At the DFT-r2SCAN level, a Ga atom (bonded to 4 O; 2.56 Å from the defect) at an O vacancy (charge +2; the missing O was bonded to 2 Ga and 1 Zn; nearest metals Ga at 2.0 Å, Ga at 2.3 Å, Ga at 2.6 Å, Zn at 2.7 Å and In at 3.4 Å) in amorphous In-Ga-Zn oxide (In:Ga:Zn = 1:4:1) (remark: such values missed their lab check; a learned potential made the glass; includes a lasting rearrangement of the glass) shows a nuclear quadrupole coupling constant C_Q of ⁷¹Ga of -21.6 MHz and an asymmetry η_Q of the quadrupole coupling tensor of 0.73.